MACE-MPA-0 (machine-learned potential) run on Fe3 Ni8 Ru1 (space group No. 12) finished: G_VRH = 101.9 GPa, aggregate Young's modulus Y (VRH) = 263.1 GPa, Poisson's ratio (Hill) = 0.290, longitudinal sound velocity v_l (polycrystalline) = 6.230 km/s, polycrystalline shear wave velocity = 3.386 km/s, Debye temperature from elastic wave velocities = 498.4 K
PET-OMat-S+D3(BJ) (machine-learned potential) run on Cu2 Hf1 S4 Zn1 (space group No. 31) finished: G_VRH = 17.99 GPa, aggregate Young's modulus Y (VRH) = 50.26 GPa, Poisson's ratio (Hill) = 0.397, longitudinal sound velocity v_l (polycrystalline) = 4.434 km/s, polycrystalline shear wave velocity = 1.833 km/s, Debye temperature from elastic wave velocities = 230.0 K
SevenNet-0 (machine-learned potential) run on Ca3 S1 Te2 (space group No. 164) finished: G_VRH = 21.20 GPa, aggregate Young's modulus Y (VRH) = 54.44 GPa, C11 = 66.20 GPa, C12 = 28.08 GPa, C13 = 29.34 GPa, C33 = 71.86 GPa
PET-OMat-S (machine-learned potential) run on TiCoNiAl (space group P4222) finished: G_VRH = 48.50 GPa, aggregate Young's modulus Y (VRH) = 131.9 GPa, highest phonon frequency at q = 0 for the cell used in the calculation = 336.6 cm-1, total energy with respect to the F-43m-ordered phase = 89.66 meV/atom, Poisson's ratio (Hill) = 0.360
PET-OMat-S (machine-learned potential) run on C1 Mn2 Si2 Zr2 (space group No. 139) finished: G_VRH = 93.55 GPa, aggregate Young's modulus Y (VRH) = 233.7 GPa, C11 = 282.1 GPa, C12 = 131.4 GPa, C13 = 67.01 GPa, C33 = 302.7 GPa
rVV10 run on ScAl3S4F4 (space group P3m1) finished: G_VRH = 13.53 GPa, aggregate Young's modulus Y (VRH) = 35.57 GPa, C11 = 75.87 GPa, C12 = 35.02 GPa, C13 = 24.48 GPa
SevenNet-0 (machine-learned potential) run on C1 Mo3 N3 Nb1 (space group No. 156) finished: G_VRH = 103.7 GPa, aggregate Young's modulus Y (VRH) = 280.7 GPa, C11 = 428.3 GPa, C12 = 258.3 GPa, C13 = 217.9 GPa, C33 = 655.2 GPa
PET-OMat-S (machine-learned potential) run on Hf1 Sn1 W2 (space group No. 11) finished: G_VRH = 60.06 GPa, aggregate Young's modulus Y (VRH) = 161.2 GPa, Poisson's ratio (Hill) = 0.342, longitudinal sound velocity v_l (polycrystalline) = 4.147 km/s, polycrystalline shear wave velocity = 2.031 km/s, Debye temperature from elastic wave velocities = 254.7 K
SevenNet-0 (machine-learned potential) run on Ti3Pd2NiGa2Al (space group Amm2) (remark: doubtful: it relaxed to a cell whose proportions differ from the given one's by over 8%) finished: G_VRH = 27.45 GPa, aggregate Young's modulus Y (VRH) = 77.19 GPa, Poisson's ratio (Hill) = 0.406, longitudinal sound velocity v_l (polycrystalline) = 4.920 km/s, polycrystalline shear wave velocity = 1.957 km/s, Debye temperature from elastic wave velocities = 267.8 K
SevenNet-0 (machine-learned potential) run on Cd1 Co1 Rh1 Ta1 (space group No. 119) (remark: doubtful: it relaxed to a cell whose proportions differ from the given one's by over 8%) finished: G_VRH = 24.07 GPa, aggregate Young's modulus Y (VRH) = 69.16 GPa, Poisson's ratio (Hill) = 0.437
PET-OMat-S (machine-learned potential) run on Ni3 Ru4 (space group No. 139) finished: G_VRH = 123.4 GPa, aggregate Young's modulus Y (VRH) = 316.3 GPa, C11 = 441.0 GPa, C12 = 100.3 GPa, C13 = 195.9 GPa, C33 = 309.7 GPa
PET-OMat-S (machine-learned potential) run on LuIn3C3 (space group P63/mmc) finished: G_VRH = 66.82 GPa, aggregate Young's modulus Y (VRH) = 165.6 GPa, C11 = 224.5 GPa, C12 = 77.37 GPa, C13 = 52.90 GPa, C33 = 157.4 GPa